DFT results

[DFT-r2SCAN] Ba4Cu3TiO9 [Pm-3n, cubic]: single-crystal elastic constant C11 = 211 GPa, single-crystal elastic constant C12 = 90.5 GPa, single-crystal elastic constant C44 = 65.0 GPa
[DFT-HSE06] CaSe2O5 [Pbcn]: calculated minimum direct band gap = 4.83 eV, calculated fundamental gap including spin–orbit effects = 4.82 eV
[DFT-r2SCAN] PbEuCu2F8 [I422, tetragonal]: Eu spin moment magnitude (with SOC) = 6.29 μ_B, Cu spin moment magnitude (with SOC) = 0.59 μ_B, net spin magnetic moment including spin–orbit interaction = 4.98 μB per formula unit
[DFT-r2SCAN] Ce2NbWN6 [P21/c, monoclinic]: tungsten 5d occupation number per atom = 3.4, DOS-weighted average of E − E_F over occupied W 5d states = -5.04 eV, nitrogen 2p occupation number per atom = 4.0, DOS-weighted average of E − E_F over occupied N 2p states = -3.71 eV
[r2SCAN+U+rVV10] LiAgMnI4 [I-4, tetragonal]: saturation magnetization = 0.23 T
[DFT-r2SCAN] Y5Rh2Pt2 [Cmce, orthorhombic]: small-sphere absorption in water over the 400–700 nm range = 15 μm²/μm³, small-sphere absorption in water over the 700–1350 nm range = 4.7 μm²/μm³
[r2SCAN+rVV10] CsCuBr2Cl [I4/mmm, tetragonal]: electron density-of-states effective mass = 1.9 m_e, conduction band effective density of states N_c at 300 K = 6.5e+19 cm^-3, spacing of the two lowest CBs = 4.03 eV, hole effective mass = 0.32 m_e, hole DOS effective mass = 1.6 m_e, effective density of states in the valence band at 300 K = 5.3e+19 cm^-3
[r2SCAN+U] ZnPaMo2O8 [I-4, tetragonal]: ⟨q_Bader⟩(Zn) = 1.45 e, ⟨q_Bader⟩(Pa) = 3.02 e, ⟨q_Bader⟩(Mo) = 2.47 e, ⟨q_Bader⟩(O) = -1.17 e